DFT results

Ag2 Mg1 Si1 Te4 (space group I-42m) | r²SCAN+rVV10 and r²SCAN (remark: signs depend on the cell's orientation) | d14 -4.8 pC/N | d36 -7.8 pC/N
ordered Mg0.5Hg0.5Te (space group R3m) | r²SCAN+rVV10 and r²SCAN (remark: signs depend on the cell's orientation) | d15 -2.6 pC/N | d22 4.1 pC/N | d31 2.5 pC/N | d33 -5.5 pC/N
Ge1 K1 Se4 Sm1 (space group P2_1) | r²SCAN+rVV10 and r²SCAN (remark: signs depend on the cell's orientation) | d34 -3.4 pC/N | d36 1.6 pC/N
Hg1 Mg2 Se3 (space group Cc) | r²SCAN+rVV10 and r²SCAN (remark: signs depend on the cell's orientation) | d31 3.5 pC/N | d32 3.2 pC/N | d33 -6.5 pC/N | d35 0.3 pC/N
Cu1 Li2 Sb1 (space group F-43m) | DFT (r2SCAN) (remark: signs depend on the cell's orientation) | d14 -9.4 pC/N
ordered Mg0.5Hg0.5Se (space group Pmn2_1) | r²SCAN+rVV10 and r²SCAN (remark: signs depend on the cell's orientation) | d15 -18.6 pC/N | d24 -19.2 pC/N | d31 -6.8 pC/N | d32 -2.9 pC/N | d33 8.7 pC/N
BaGeB2Se6 (space group P1) | DFT (r2SCAN) (remark: signs depend on the cell's orientation) | d31 -1.2 pC/N | d32 -0.5 pC/N | d33 9.7 pC/N | d34 -5.8 pC/N | d35 9.9 pC/N | d36 13.5 pC/N
vanadium(IV) oxide (VO2) (space group P1) | r²SCAN+U and HSE06 (remark: signs depend on the cell's orientation) | d21 1.0 pC/N | d22 -2.5 pC/N | d23 3.3 pC/N | d24 0.6 pC/N | d25 1.5 pC/N | d26 -9.6 pC/N
ordered GaSb0.5P0.5 (space group I-42d) | DFT (r2SCAN) (remark: signs depend on the cell's orientation) | d14 4.0 pC/N | d36 4.2 pC/N
Al1 Cu2 Ga1 S4 (space group I-42m) | DFT (r2SCAN) (remark: signs depend on the cell's orientation) | d14 -1.7 pC/N | d36 -1.0 pC/N
Al10Si2O19 (space group Pm) | DFT (r2SCAN) (remark: signs depend on the cell's orientation) | d31 0.9 pC/N | d32 1.0 pC/N | d33 -4.0 pC/N | d35 1.4 pC/N
zinc monoxide (ZnO) (space group P6_3mc) | DFT (r2SCAN) (remark: signs depend on the cell's orientation) | d15 -13.9 pC/N | d31 -4.3 pC/N | d33 8.6 pC/N